First-principles data

Rb2TbYO4 [P-3m1]
functional: r²SCAN
remark: 4f levels left out
energy above the convex hull: 0.0 meV/atom
crystal density: 5.84 g cm⁻³

GeSb4S7 [P21/m, #11], (101) surface plane, half a plane of S termination above half a plane of S and SbS
functional: r²SCAN+rVV10
outward relaxation of surface S atoms relative to the slab center: -0.07 Å

BaCuO2 [Cmcm], (001) surface, ending in BaCuO2 over BaCuO2, pattern: 1 of 2 that end so
functional: r²SCAN
site-projected magnetic moment of the outermost Cu atoms: 0.37 μB

Ca3SiO [Pnma, #62], interstitial calcium, at the chemical potential limit most favorable to the defect
functional: r²SCAN with HSE06 band edges
remark: further charges may be stable
formation energy for E_F in the middle of the band gap: 4.40 eV

CsTbZnSe3 [Cmcm], Zn vacancy, in the growth that favours it most
functional: r²SCAN+rVV10 with HSE06 band edges
defect formation energy ΔH_D,q (q = +2, E_F = E_V): 0.96 eV
defect formation energy ΔH_D,q (q = +1, E_F = E_V): 1.62 eV
defect formation energy ΔH_D,q (q = 0, E_F = E_V): 1.48 eV
defect formation energy ΔH_D,q (q = -1, E_F = E_V): 2.05 eV
defect formation energy ΔH_D,q (q = -2, E_F = E_V): 3.10 eV

As2S0.312Se2.688 [P21/c, #14], randomly mixed alloy
functional: HSE
E_c(k ≈ (0.23, 0.31, −0.28)) − E_VBM: 2.10 eV
energy gap to the conduction band edge at the Γ point: 2.10 eV

Y3Si2O8Cl [Pnma, #62], (010) surface plane, O termination above YO, from the bulk band edges
functional: HSE
CBM depth below vacuum: 2.2 eV

La2O2(O2) [C2/m, #12], oxygen vacancy, 4i site at (0.15, 0, 0.86)
functional: HSE
E(0/-2) - E_VBM: 2.33 eV
E_CBM - E(0/-2): 2.95 eV

C6H12CaMnO12 [C2/c], (31-1) surface, ending in H (out of CH4O) over H, HO (out of HO2), half a plane of H2O2, O (out of HO2), CH3O (out of CH4O) and O, from the bulk band edges
functional: r²SCAN+U+rVV10
CBM depth below vacuum: 1.9 eV

Rb2ThF6 [P-62m, #189], fluorine vacancy, Wyckoff position 3g (0.67, 0, 0.5), chemical potential limit giving the lowest defect formation energy
functional: r²SCAN with HSE06 band edges
remark: further charges may be stable
formation energy for E_F in the middle of the band gap: -1.90 eV

Cu2InBSe4 [I-4, #82]
functional: r²SCAN with HSE06 band edges
p-type pinning level above the valence band edge: -0.28 eV
depth of the n-type pinning level below E_C: 1.09 eV

Zn2SeS [R3m], Mn on Zn's site, site 3a at 0 0 0
functional: r²SCAN with HSE06 band edges
N_unpaired (q = 0): 5

SrO2 [Pnma], N on O's site, site 4c at 0.37 0.25 0.57
functional: r²SCAN with HSE06 band edges
zero-phonon line (ZPL) for hole capture at q = -1: 3.21 eV
Franck–Condon shift for hole capture at charge -1: 1.82 eV
average phonon energy ⟨ħω⟩ for hole trapping at a defect of charge -1: 61 meV
classical hole capture barrier from the configuration coordinate diagram (initial charge -1): 0.26 eV
E_em (radiative h⁺ capture, initial charge -1): 1.39 eV
FWHM at 300 K of the luminescence from hole capture by a centre of charge -1: 0.86 eV

Sc2Ni [Fd-3m], (100) surface, ending in 4 Sc over Sc
functional: r²SCAN
electron work function: 3.1 eV

kyanite-type Al2GeO5, interstitial aluminum
functional: r²SCAN with HSE06 band edges
remark: further charges may be stable
N_unpaired (q = +3): 0.00
N_unpaired (q = +2): 1
N_unpaired (q = +1): 0.00

SrCuScTe2S [Cmcm], (130) surface, ending in Cu over SrS
functional: r²SCAN
surface formation energy: 0.4 J m-2